Simulation summary

| Crystal | System | Theory | Remark | Desorption energy of the etch product [eV] |
|---|---|---|---|---|
| chlorinated (1̄11) facet of m-HfO₂ carrying 9.2 Cl per square nanometre | reaction Hf(NH3)* + 4 Cl* → Hf vacancy + HfCl4(NH3)(g) at a top Hf atom (originally bonded to 4 O and 3 Cl), 1.31 nm^2 surface supercell | ωB97M-V//r²SCAN+rVV10 | not checked against measurements; includes the strain of a crowded layer; may include a rearrangement of the surface | 2.09 |
| (011̄2) face of α-AlF₃ after addition of one AlF₃ formula unit | reaction Al(acac)3* → Al(acac)3(g) at the added Al atom (originally bonded to 5 F), 1.92 nm^2 surface supercell | ωB97M-V//r²SCAN+rVV10 | not checked against measurements; a state may be metastable; crowded by its periodic images | 3.92 |
| clean a-Al₂O₃ | reaction AlCl3(py)2* + 3 H* (on O) → Al vacancy holding 3 H + AlCl3(py)2(g) (py = pyridine) at a top Al atom (originally bonded to 3 O), 1.11 nm^2 surface supercell | r²SCAN+rVV10 | not checked against measurements; a state may be metastable; crowded by its periodic images; one patch of a glass that a learned potential made | 2.37 |